PET-MAD-S 1.6+D3(BJ) (machine-learned potential) predicts that Ga8As7P (P3m1) (-1.6% biaxial strain in the (0001) plane) (remark: without LO-TO splitting) has a highest-frequency Γ mode without LO–TO splitting of 368 cm⁻¹.

PET-OMat-S (machine-learned potential) predicts that the Ti-V-Cu compound Ti2VCu3 (P3m1) (remark: without LO-TO splitting) has a highest-frequency Γ mode without LO–TO splitting of 257 cm⁻¹.

PET-MAD-S 1.6 (machine-learned potential) predicts that Na4GeCS6 (Cm) (remark: without LO-TO splitting) has a highest-frequency Γ mode without LO–TO splitting of 954 cm⁻¹.

GFN1-xTB (tight binding) gives Ga5NP3As (Cm) (remark: without LO-TO splitting) a highest-frequency Γ mode without LO–TO splitting of 398 cm⁻¹.